At the PBEsol against the same mixture level, TaO2 in P21/c (compare: mixture) shows a PBEsol decomposition energy ΔE_decomp (compound minus competing-phase mixture) of 29 meV/atom.

According to PBEsol against the same mixture, orthorhombic LuPbO₂F in Pnma (compare: mixture) has a PBEsol decomposition energy ΔE_decomp (compound minus competing-phase mixture) of 37 meV/atom.

At the PBEsol against the same mixture level, tetragonal YB₂C₂ in P4/mbm (compare: mixture) shows a PBEsol decomposition energy ΔE_decomp (compound minus competing-phase mixture) of -25 meV/atom.

At the PBEsol against the same mixture level, tetragonal La₂CsI₅ in I4/mcm (compare: mixture) shows a PBEsol decomposition energy ΔE_decomp (compound minus competing-phase mixture) of 13 meV/atom.

At the PBEsol against the same mixture level, BiCuSeCl2 in Pnma (compare: mixture) shows a PBEsol decomposition energy ΔE_decomp (compound minus competing-phase mixture) of 37 meV/atom.

At the PBEsol against the same mixture level, Mg3Ti4Nb2N9 in I41/a (compare: mixture) shows a PBEsol decomposition energy ΔE_decomp (compound minus competing-phase mixture) of 45 meV/atom.

At the PBEsol against the same mixture level, hexagonal Bi₅MgPr₃ in P6₃/mcm (compare: mixture) shows a PBEsol decomposition energy ΔE_decomp (compound minus competing-phase mixture) of -2 meV/atom.

According to PBEsol against the same mixture, tetragonal MnBaON in P4/nmm (compare: mixture) has a PBEsol decomposition energy ΔE_decomp (compound minus competing-phase mixture) of 22 meV/atom.

According to PBEsol against the same mixture, orthorhombic RbCN in Imm2 (compare: mixture) has a PBEsol decomposition energy ΔE_decomp (compound minus competing-phase mixture) of 188 meV/atom.

At the PBEsol against the same mixture level, hexagonal Be₄KSbO₇ in P6₃mc (compare: mixture) shows a PBEsol decomposition energy ΔE_decomp (compound minus competing-phase mixture) of -17 meV/atom.

At the PBEsol against the same mixture level, orthorhombic Be₂MgH₆ in Ibam (compare: mixture) shows a PBEsol decomposition energy ΔE_decomp (compound minus competing-phase mixture) of 26 meV/atom.

At the PBEsol against the same mixture level, Sr(OH)F·H2O in Pmc21 (compare: mixture) shows a PBEsol decomposition energy ΔE_decomp (compound minus competing-phase mixture) of 23 meV/atom.

At the PBEsol against the same mixture level, triclinic K₂Si₄S₉ in P1 (compare: mixture) shows a PBEsol decomposition energy ΔE_decomp (compound minus competing-phase mixture) of 52 meV/atom.

According to PBEsol against the same mixture, InHf2NbO8 in P1 (compare: mixture) has a PBEsol decomposition energy ΔE_decomp (compound minus competing-phase mixture) of 30 meV/atom.

According to PBEsol against the same mixture, rhombohedral BePtC₂N₂ in R3m (compare: mixture) has a PBEsol decomposition energy ΔE_decomp (compound minus competing-phase mixture) of 391 meV/atom.

At the PBEsol against the same mixture level, palmierite-type Nb₂Ba₃O₈ in R-3m (compare: mixture) shows a PBEsol decomposition energy ΔE_decomp (compound minus competing-phase mixture) of 41 meV/atom.

According to PBEsol against the same mixture, trigonal Ta₂CN₂ in P-3m1 (compare: mixture) has a PBEsol decomposition energy ΔE_decomp (compound minus competing-phase mixture) of 389 meV/atom.

According to PBEsol against the same mixture, LiOsWO6 in P321 (compare: mixture) has a PBEsol decomposition energy ΔE_decomp (compound minus competing-phase mixture) of 39 meV/atom.

According to PBEsol against the same mixture, orthorhombic Ti₂USrO₆ in Pmn2₁ (compare: mixture) has a PBEsol decomposition energy ΔE_decomp (compound minus competing-phase mixture) of 101 meV/atom.

According to PBEsol against the same mixture, tetragonal Al₅Rb₂Cs₂F₁₉ in P4/mmm (compare: mixture) has a PBEsol decomposition energy ΔE_decomp (compound minus competing-phase mixture) of 41 meV/atom.

According to PBEsol against the same mixture, Mg(ClO4)2 in I-4m2 (compare: mixture) has a PBEsol decomposition energy ΔE_decomp (compound minus competing-phase mixture) of 47 meV/atom.

According to PBEsol against the same mixture, CaIr4Zn2Ge2 in I4/mmm (compare: mixture) has a PBEsol decomposition energy ΔE_decomp (compound minus competing-phase mixture) of 45 meV/atom.

According to PBEsol against the same mixture, monoclinic CuLuSe₂ in P2₁/c (compare: mixture) has a PBEsol decomposition energy ΔE_decomp (compound minus competing-phase mixture) of 20 meV/atom.

According to PBEsol against the same mixture, tetragonal BaK₂SiO₄ in I4/mcm (compare: mixture) has a PBEsol decomposition energy ΔE_decomp (compound minus competing-phase mixture) of 49 meV/atom.

According to PBEsol against the same mixture, hexagonal Ta₄TiN₅ in P6₃/mmc (compare: mixture) has a PBEsol decomposition energy ΔE_decomp (compound minus competing-phase mixture) of 27 meV/atom.

At the PBEsol against the same mixture level, MoCoB in Pnma (compare: mixture) shows a PBEsol decomposition energy ΔE_decomp (compound minus competing-phase mixture) of -46 meV/atom.

At the PBEsol against the same mixture level, trigonal FeO₂H₂ in P-3m1 (compare: mixture) shows a PBEsol decomposition energy ΔE_decomp (compound minus competing-phase mixture) of 205 meV/atom.

According to PBEsol against the same mixture, cubic Sc₂Sr₃Si₃O₁₂ in Ia-3d (compare: mixture) has a PBEsol decomposition energy ΔE_decomp (compound minus competing-phase mixture) of 0.0 meV/atom.

At the PBEsol against the same mixture level, KMoO3 in Pm-3m (compare: mixture) shows a PBEsol decomposition energy ΔE_decomp (compound minus competing-phase mixture) of -28 meV/atom.

At the PBEsol against the same mixture level, hexagonal PtThGe in P6₃mc (compare: mixture) shows a PBEsol decomposition energy ΔE_decomp (compound minus competing-phase mixture) of -75 meV/atom.

At the PBEsol against the same mixture level, cubic SnCuPd₂ in Fm-3m (compare: mixture) shows a PBEsol decomposition energy ΔE_decomp (compound minus competing-phase mixture) of 14 meV/atom.

At the PBEsol against the same mixture level, TiWC2 in P63/mmc (compare: mixture) shows a PBEsol decomposition energy ΔE_decomp (compound minus competing-phase mixture) of -12 meV/atom.